We ran PW91 on a sheet of CrSBr (remark: doubtful) and found that its electron effective mass is 0.43 m_0.